- PbZn3S4 (space group P-43m), Sb substituting for Pb, 1 in 4: DFT-HSE06 calculated width of the largest electronic gap close to E_F 1.530 eV, calculated energy separation between the highest filled and lowest empty states 0.000 eV
- InGa4AlSb6 (space group Cm): mBEEF calculated width of the largest electronic gap close to E_F 0.385 eV, calculated energy separation between the highest filled and lowest empty states 0.385 eV
- magnesium orthosilicate (space group Cmc2_1), point defect Re(Si), 1 of 6 replaced: DFT-HSE06 calculated width of the largest electronic gap close to E_F 2.475 eV, calculated energy separation between the highest filled and lowest empty states 2.475 eV, net spin magnetic moment per cell 3 Bohr magnetons, highest spin magnetic moment among all atomic sites 1.679 Bohr magnetons [experiment: undoped Mg2SiO4 (forsterite, Pnma): optical gap = 7.5 eV (single crystal, onset of absorption, possibly excitonic, band gap may be higher, optical transmission)]
- Rb2CdSnTe4 (space group I-42m): DFT-r2SCAN cell volume per atom 37 Å³ per atom